Simulation summary

Ti2CuBi3 [P-4m2]
functional: r²SCAN
unscreened plasma energy of free electrons: 3.39 eV
least unscreened plasma energy over polarisations: 1.67 eV
lowest plasmon: 16.22 eV
sunlight absorbed by an opaque piece: 44 %
daylight through a 10 nm film: 15 %
width of hyperbolic range: 0.00 eV

Co2MoSi [P4/mmm]
functional: r²SCAN
unscreened plasma energy of free electrons: 5.58 eV
least unscreened plasma energy over polarisations: 4.24 eV
lowest plasmon: 22.34 eV
sunlight absorbed by an opaque piece: 42 %
daylight through a 10 nm film: 14 %
width of hyperbolic range: 0.00 eV

Mg3In4Al [I4/mmm]
functional: r²SCAN
unscreened plasma energy of free electrons: 8.52 eV
least unscreened plasma energy over polarisations: 7.49 eV
lowest plasmon: 11.78 eV
plasmonic quality −ε1/ε2 at 633 nm: 1.7
sunlight absorbed by an opaque piece: 13 %
daylight through a 10 nm film: 13 %

Au2CaSr [Amm2, orthorhombic]
functional: r²SCAN
unscreened plasma energy of free electrons: 4.40 eV
least unscreened plasma energy over polarisations: 3.87 eV
lowest plasmon: 2.33 eV
width of clear window above plasmon: 0.00 eV
plasmonic quality −ε1/ε2 at 633 nm: 0.80
sunlight absorbed by an opaque piece: 41 %

Al3Ca2Pt [P63/mmc, hexagonal]
functional: r²SCAN
unscreened plasma energy of free electrons: 3.53 eV
least unscreened plasma energy over polarisations: 3.25 eV
lowest plasmon: 13.94 eV
plasmonic quality −ε1/ε2 at 633 nm: 0.09
sunlight absorbed by an opaque piece: 45 %
daylight through a 10 nm film: 25 %

HgY [Pm-3m, cubic]
functional: r²SCAN
unscreened plasma energy of free electrons: 4.86 eV
lowest plasmon: 7.22 eV
sunlight absorbed by an opaque piece: 46 %
daylight through a 10 nm film: 27 %
mean interband ε2 from 800 to 2500 nm: 13

ErNi10Si2 [P4/nmm]
functional: r²SCAN
unscreened plasma energy of free electrons: 3.02 eV
least unscreened plasma energy over polarisations: 2.75 eV
lowest plasmon: 15.90 eV
plasmonic quality −ε1/ε2 at 633 nm: 0.24
sunlight absorbed by an opaque piece: 36 %
daylight through a 10 nm film: 20 %

La2Pd3AgZn4 [P-4m2]
functional: r²SCAN
unscreened plasma energy of free electrons: 4.77 eV
least unscreened plasma energy over polarisations: 3.94 eV
lowest plasmon: 10.95 eV
plasmonic quality −ε1/ε2 at 633 nm: 0.60
sunlight absorbed by an opaque piece: 32 %
daylight through a 10 nm film: 33 %

AuCa4In [P21/m, monoclinic]
functional: r²SCAN
unscreened plasma energy of free electrons: 2.29 eV
least unscreened plasma energy over polarisations: 2.04 eV
lowest plasmon: 10.36 eV
plasmonic quality −ε1/ε2 at 633 nm: 0.65
sunlight absorbed by an opaque piece: 37 %
daylight through a 10 nm film: 40 %

AgGa3Sr [Cmcm, orthorhombic]
functional: r²SCAN
unscreened plasma energy of free electrons: 5.17 eV
least unscreened plasma energy over polarisations: 4.86 eV
lowest plasmon: 12.32 eV
plasmonic quality −ε1/ε2 at 633 nm: 0.53
sunlight absorbed by an opaque piece: 36 %
daylight through a 10 nm film: 29 %

Fe2NiPt3 [P4/mmm, tetragonal]
functional: r²SCAN
unscreened plasma energy of free electrons: 6.55 eV
least unscreened plasma energy over polarisations: 5.55 eV
lowest plasmon: 21.74 eV
plasmonic quality −ε1/ε2 at 633 nm: 0.16
sunlight absorbed by an opaque piece: 34 %
daylight through a 10 nm film: 15 %

BaTe2Y [R-3m, rhombohedral]
functional: r²SCAN+rVV10
unscreened plasma energy of free electrons: 3.83 eV
least unscreened plasma energy over polarisations: 3.54 eV
lowest plasmon: 1.57 eV
width of clear window above plasmon: 0.00 eV
sunlight absorbed by an opaque piece: 63 %
daylight through a 10 nm film: 88 %

ZrFe4Au [F-43m]
functional: r²SCAN
unscreened plasma energy of free electrons: 3.06 eV
lowest plasmon: 13.09 eV
plasmonic quality −ε1/ε2 at 633 nm: 0.23
sunlight absorbed by an opaque piece: 39 %
daylight through a 10 nm film: 20 %
mean interband ε2 from 800 to 2500 nm: 54

AlNi3Y2 [P63/mmc, hexagonal]
functional: r²SCAN
unscreened plasma energy of free electrons: 3.56 eV
least unscreened plasma energy over polarisations: 2.93 eV
lowest plasmon: 14.31 eV
plasmonic quality −ε1/ε2 at 633 nm: 0.24
sunlight absorbed by an opaque piece: 39 %
daylight through a 10 nm film: 23 %

In2BiTe [Cmcm]
functional: r²SCAN+rVV10
unscreened plasma energy of free electrons: 3.75 eV
least unscreened plasma energy over polarisations: 2.62 eV
lowest plasmon: 13.26 eV
sunlight absorbed by an opaque piece: 44 %
daylight through a 10 nm film: 18 %
width of hyperbolic range: 0.00 eV

Al5Ni2Ti4 [P2/m, monoclinic]
functional: r²SCAN
unscreened plasma energy of free electrons: 2.80 eV
least unscreened plasma energy over polarisations: 2.21 eV
lowest plasmon: 16.13 eV
plasmonic quality −ε1/ε2 at 633 nm: 0.06
sunlight absorbed by an opaque piece: 41 %
daylight through a 10 nm film: 21 %

MgPd5Ga [P4/mmm]
functional: r²SCAN
unscreened plasma energy of free electrons: 5.06 eV
least unscreened plasma energy over polarisations: 4.80 eV
plasmonic quality −ε1/ε2 at 633 nm: 0.25
sunlight absorbed by an opaque piece: 39 %
daylight through a 10 nm film: 26 %
width of hyperbolic range: 0.00 eV

Ca2Ga4InPt3 [P-4m2, tetragonal]
functional: r²SCAN
unscreened plasma energy of free electrons: 5.23 eV
least unscreened plasma energy over polarisations: 3.43 eV
lowest plasmon: 13.64 eV
plasmonic quality −ε1/ε2 at 633 nm: 0.87
sunlight absorbed by an opaque piece: 32 %
daylight through a 10 nm film: 36 %

CuPtSnS4 [Imma]
functional: r²SCAN
unscreened plasma energy of free electrons: 2.91 eV
least unscreened plasma energy over polarisations: 2.48 eV
lowest plasmon: 1.18 eV
width of clear window above plasmon: 0.00 eV
sunlight absorbed by an opaque piece: 64 %
daylight through a 10 nm film: 40 %

InPt5Sc6 [Cmmm, orthorhombic]
functional: r²SCAN
unscreened plasma energy of free electrons: 4.89 eV
least unscreened plasma energy over polarisations: 4.56 eV
lowest plasmon: 12.29 eV
plasmonic quality −ε1/ε2 at 633 nm: 0.56
sunlight absorbed by an opaque piece: 40 %
daylight through a 10 nm film: 51 %

LaS3Y2 [P-3m1, trigonal]
functional: r²SCAN
unscreened plasma energy of free electrons: 5.74 eV
least unscreened plasma energy over polarisations: 5.65 eV
lowest plasmon: 2.92 eV
width of clear window above plasmon: 0.00 eV
plasmonic quality −ε1/ε2 at 633 nm: 2.6
sunlight absorbed by an opaque piece: 27 %

Al2NY6 [Fm-3m, cubic]
functional: r²SCAN
unscreened plasma energy of free electrons: 2.68 eV
lowest plasmon: 12.85 eV
plasmonic quality −ε1/ε2 at 633 nm: 0.25
sunlight absorbed by an opaque piece: 46 %
daylight through a 10 nm film: 31 %
mean interband ε2 from 800 to 2500 nm: 31

Au4InZn3 [Pmma, orthorhombic]
functional: r²SCAN
unscreened plasma energy of free electrons: 8.03 eV
least unscreened plasma energy over polarisations: 7.76 eV
lowest plasmon: 11.05 eV
plasmonic quality −ε1/ε2 at 633 nm: 0.92
sunlight absorbed by an opaque piece: 20 %
daylight through a 10 nm film: 17 %

Sc7Sn3C2 [Cmmm]
functional: r²SCAN
unscreened plasma energy of free electrons: 2.21 eV
lowest plasmon: 14.57 eV
sunlight absorbed by an opaque piece: 53 %
daylight through a 10 nm film: 25 %
width of hyperbolic range: 0.00 eV
mean interband ε2 from 800 to 2500 nm: 15